DFT results

borophosphosilicate glass (Si28B6P4O75, B:P:Si = 3:2:14), one Ne atom, at one cell's bottleneck, in a ring of 4 Si, 1 B, 2 P and 7 O atoms, centred 2.02 Å from the nearest atom of the undisturbed glass, closest contact Ne to O 2.41 Å, at the transition state by r²SCAN+rVV10 (remark: the glass is a bond-switching model; the top is approximate, as no saddle converged) → Bader charge of Ne -0.03 e, largest displacement of an atom of the glass 0.44 Å, strain energy of the glass 0.27 eV
low-density non-crystalline SiO2, one Ne atom, at one cell's bottleneck, centred 3.08 Å from the nearest atom of the undisturbed glass, closest contact Ne to O 3.08 Å, at the transition state by r²SCAN+rVV10 (remark: the glass is a bond-switching model; the barrier is only a lower bound for its path; a lower path may be missing; the top is approximate, as no saddle converged) → Bader charge of Ne -0.01 e, largest displacement of an atom of the glass 0.02 Å, strain energy of the glass 0.00 eV
a-HfO2, one Ne atom, at one cell's bottleneck, centred 1.56 Å from the nearest atom of the undisturbed glass, closest contact Ne to O 2.21 Å, at the transition state by r²SCAN+rVV10 (remark: a learned potential made the glass; bonds of the glass change; the gas only turns or shifts at the saddle) → Bader charge of Ne -0.05 e, largest displacement of an atom of the glass 0.87 Å, strain energy of the glass 1.25 eV
low-k organosilicate glass (SiCOH) with a 2:3 CH3:Si ratio (Si27C18O45H54 supercell), one Ne atom, at one cell's lowest site, centred 2.25 Å from the nearest atom of the undisturbed glass, closest contact Ne to H 2.54 Å, at rest by r²SCAN+rVV10 (remark: the glass is a bond-switching model) → Bader charge of Ne -0.02 e, largest displacement of an atom of the glass 0.33 Å, strain energy of the glass 0.00 eV
hydrogenated amorphous silicon nitride (SiN:H) with 20% H (modelled as Si44N62H26), one Ne atom, at one cell's bottleneck, in a ring of 8 Si and 8 N atoms, centred 1.87 Å from the nearest atom of the undisturbed glass, closest contact Ne to H 2.12 Å, at the transition state by r²SCAN+rVV10 (remark: the glass is a bond-switching model; the barrier is only a lower bound for its path; the top is approximate, as no saddle converged) → Bader charge of Ne -0.06 e, largest displacement of an atom of the glass 0.41 Å, strain energy of the glass 0.36 eV
Si30C10O55H30 supercell representing OSG (SiCOH) with 1 terminal methyl per 3 Si, one Ne atom, at one cell's lowest site, centred 2.41 Å from the nearest atom of the undisturbed glass, closest contact Ne to H 2.53 Å, at rest by r²SCAN+rVV10 (remark: the glass is a bond-switching model) → Bader charge of Ne -0.02 e, largest displacement of an atom of the glass 0.13 Å, strain energy of the glass 0.00 eV
amorphous SiOCN network in which 11% of the atoms are hydrogen (simulation cell Si40O40N18C10H14), one Ne atom, at one cell's lowest site, centred 2.91 Å from the nearest atom of the undisturbed glass, closest contact Ne to H 2.91 Å, at rest by r²SCAN+rVV10 (remark: the glass is a bond-switching model) → Bader charge of Ne -0.01 e, largest displacement of an atom of the glass 0.01 Å, strain energy of the glass 0.00 eV
hydrogenated amorphous carbon (a-C:H, 36 at.% H, C96H54 cell), one Ne atom, at one cell's bottleneck, in a ring of 21 C atoms, centred 1.44 Å from the nearest atom of the undisturbed glass, closest contact Ne to H 1.91 Å, at the transition state by r²SCAN+rVV10 (remark: the glass is a bond-switching model) → Bader charge of Ne -0.04 e, largest displacement of an atom of the glass 0.59 Å, strain energy of the glass 0.29 eV
a-ZrO2, one Ne atom, at one cell's bottleneck, in a ring of 5 Zr and 5 O atoms, centred 1.61 Å from the nearest atom of the undisturbed glass, closest contact Ne to O 2.12 Å, at the transition state by r²SCAN+rVV10 (remark: a learned potential made the glass; bonds of the glass change) → Bader charge of Ne -0.06 e, largest displacement of an atom of the glass 0.81 Å, strain energy of the glass 1.57 eV
Si22C22O33H66 supercell representing low-k OSG (SiCOH) with one terminal methyl per Si, one Ne atom, at one cell's lowest site, centred 2.37 Å from the nearest atom of the undisturbed glass, closest contact Ne to H 2.54 Å, at rest by r²SCAN+rVV10 (remark: the glass is a bond-switching model) → Bader charge of Ne -0.02 e, largest displacement of an atom of the glass 0.18 Å, strain energy of the glass 0.01 eV
fluorosilicate glass (SiOF) with 7% F (modelled as Si36F8O68), one Ne atom, at one cell's lowest site, centred 3.03 Å from the nearest atom of the undisturbed glass, closest contact Ne to F 3.03 Å, at rest by r²SCAN+rVV10 (remark: the glass is a bond-switching model) → Bader charge of Ne -0.01 e, largest displacement of an atom of the glass 0.01 Å, strain energy of the glass 0.00 eV
hydrogenated amorphous SiC with 42 atomic percent hydrogen (simulated as Si40C44H60), one Ne atom, at one cell's bottleneck, centred 1.71 Å from the nearest atom of the undisturbed glass, closest contact Ne to H 1.93 Å, at the transition state by r²SCAN+rVV10 (remark: the glass is a bond-switching model) → Bader charge of Ne -0.04 e, largest displacement of an atom of the glass 0.25 Å, strain energy of the glass 0.13 eV
a-TiO2, one Ne atom, at one cell's lowest site, centred 2.39 Å from the nearest atom of the undisturbed glass, closest contact Ne to O 2.51 Å, at rest by r²SCAN+rVV10 (remark: a learned potential made the glass) → Bader charge of Ne -0.04 e, largest displacement of an atom of the glass 0.13 Å, strain energy of the glass 0.06 eV
a-Nb2O5, one Ne atom, at one cell's lowest site, centred 2.77 Å from the nearest atom of the undisturbed glass, closest contact Ne to O 2.82 Å, at rest by r²SCAN+rVV10 (remark: a learned potential made the glass) → Bader charge of Ne -0.02 e, largest displacement of an atom of the glass 0.05 Å, strain energy of the glass 0.00 eV
a-Si2N2O, one Ne atom, at one cell's lowest site, centred 2.73 Å from the nearest atom of the undisturbed glass, closest contact Ne to N 2.76 Å, at rest by r²SCAN+rVV10 (remark: a learned potential made the glass) → Bader charge of Ne -0.03 e, largest displacement of an atom of the glass 0.04 Å, strain energy of the glass 0.00 eV
amorphous SiBCN network in which 8% of the atoms are hydrogen (simulation cell Si28B24N54C8H10), one Ne atom, at one cell's bottleneck, in a ring of 8 Si, 3 B and 11 N atoms, centred 1.97 Å from the nearest atom of the undisturbed glass, closest contact Ne to H 2.06 Å, at the transition state by r²SCAN+rVV10 (remark: the glass is a bond-switching model) → Bader charge of Ne -0.04 e, largest displacement of an atom of the glass 0.17 Å, strain energy of the glass 0.07 eV
amorphous Si4O5N2, one Ne atom, at one cell's lowest site, centred 3.2 Å from the nearest atom of the undisturbed glass, closest contact Ne to O 3.20 Å, at rest by r²SCAN+rVV10 (remark: a learned potential made the glass) → Bader charge of Ne -0.02 e, largest displacement of an atom of the glass 0.01 Å, strain energy of the glass 0.00 eV
hydrogenated amorphous SiCN with 21 atomic percent hydrogen (simulated as Si46N32C26H28), one Ne atom, at one cell's bottleneck, in a ring of 11 Si, 5 C and 6 N atoms, centred 1.83 Å from the nearest atom of the undisturbed glass, closest contact Ne to H 1.97 Å, at the transition state by r²SCAN+rVV10 (remark: the glass is a bond-switching model) → Bader charge of Ne -0.04 e, largest displacement of an atom of the glass 0.15 Å, strain energy of the glass 0.07 eV
hydrogenated amorphous silicon, with 10% H (modelled as H12Si108), one Ne atom, at one cell's lowest site, centred 2.9 Å from the nearest atom of the undisturbed glass, closest contact Ne to Si 2.96 Å, at rest by r²SCAN+rVV10 (remark: a learned potential made the glass) → Bader charge of Ne -0.06 e, largest displacement of an atom of the glass 0.09 Å, strain energy of the glass 0.02 eV